Task: estimate the r2SCAN+rVV10 result for CaSn₂Cl₆ (P2₁/c).
Answer: formation energy -1.73 eV/atom

Task: estimate the r2SCAN meta-GGA result for Sr6CuAg2 (C2/m).
Answer: formation energy -0.10 eV/atom

Q: What does r2SCAN meta-GGA give for Mn₂Pt₉In (P4/mmm)?
A: The formation energy is -0.48 eV/atom.

Q: What does r2SCAN meta-GGA give for YNi₈Si₃ (C2/c)?
A: The formation energy is -0.56 eV/atom.

Task: estimate the r2SCAN+rVV10 result for Tl₂HBr₃ (C2/c).
Answer: formation energy -0.70 eV/atom

Task: estimate the r2SCAN meta-GGA result for HfV₆Sn₄ (R-3m).
Answer: formation energy -0.17 eV/atom

Q: What does r2SCAN meta-GGA give for HfZnGe₂ (P4/nmm)?
A: The formation energy is -0.35 eV/atom.

Task: estimate the r2SCAN meta-GGA result for YMg₁₄Fe (Amm2).
Answer: formation energy 0.07 eV/atom

Task: estimate the r2SCAN meta-GGA result for Rh₃PtGe₄ (Pm).
Answer: formation energy -0.57 eV/atom

Task: estimate the r2SCAN meta-GGA result for GaNpO (Pmmn).
Answer: formation energy -1.87 eV/atom

Q: What does r2SCAN+U give for CuCo2F9 (C2)?
A: The formation energy is -1.92 eV/atom.

Task: estimate the r2SCAN meta-GGA result for IrPt (R-3m).
Answer: formation energy 0.03 eV/atom

Q: What does r2SCAN+rVV10 give for CaInBi (Pnma)?
A: The formation energy is -0.60 eV/atom.

Task: estimate the r2SCAN+rVV10 result for RbSrPuBr₆ (P-31c).
Answer: formation energy -2.08 eV/atom

Task: estimate the r2SCAN meta-GGA result for CaZnGa₄ (Cmcm).
Answer: formation energy -0.26 eV/atom

Q: What does r2SCAN meta-GGA give for Sc3Ir2Pd (P4/mmm)?
A: The formation energy is -1.06 eV/atom.

Task: estimate the r2SCAN+U result for Fr₂PuI₆ (Fm-3m).
Answer: formation energy -1.46 eV/atom

Q: What does r2SCAN meta-GGA give for Hf₂Co₂Ga (Immm)?
A: The formation energy is -0.39 eV/atom.

Q: What does r2SCAN meta-GGA give for Ti₂RhAl (F-43m)?
A: The formation energy is -0.66 eV/atom.

Task: estimate the r2SCAN meta-GGA result for Na₃LaEr₂S₆ (C2/m).
Answer: formation energy -2.13 eV/atom

Task: estimate the r2SCAN meta-GGA result for CaZn5Ga7 (Imm2).
Answer: formation energy -0.07 eV/atom

Task: estimate the r2SCAN meta-GGA result for HfZr₅Co₆ (Immm).
Answer: formation energy -0.33 eV/atom

Task: estimate the r2SCAN meta-GGA result for CrMnPtGa (F-43m).
Answer: formation energy -0.45 eV/atom

Task: estimate the r2SCAN meta-GGA result for Zr₂Fe₂Co₂GaAl (P-4m2).
Answer: formation energy -0.29 eV/atom